When a Zn atom (bonded to 4 O; 3.18 Å from the defect) at interstitial H (charge -1; as H on metal; nearest metals Zn at 1.6 Å, Zn at 1.8 Å, In at 2.7 Å, Zn at 3.2 Å and Zn at 3.6 Å) in non-crystalline InGaZnO$_4$ formed by cooling at 270 kelvin per picosecond is calculated with HSE06 on r²SCAN geometries (remark: such values missed their lab check; a learned potential made the glass; the structure isn't a minimum in HSE06; usually not the lowest form at this charge), the ⁶⁷Zn quadrupole coupling constant (C_Q) is 27.5 MHz.
We ran r²SCAN+rVV10 on HfO$_2$ in the polar orthorhombic phase (space group Pca2_1, No. 29) with uncompensated V_O on 1.56% of O sites ((001) film at 0% biaxial strain, Hf32O63 cell) and found that its density (ρ) is 10.559 g cm⁻³ and its effective polar optical phonon frequency is 314 cm^-1.